{"formula": "Ni2Sn3", "sg": "P6_3/mmc, hexagonal", "case": "neutral nickel vacancy, 30-atom supercell, Sn-rich conditions", "xc": "SevenNet-0 (machine-learned potential)", "formation energy [eV]": 0.11}
{"formula": "Pt7Ni2", "case": "(11-20) thin film, ~7 Å thick ({211} of the parent cubic lattice)", "xc": "HSEsol", "calculated band gap [eV]": 0.00}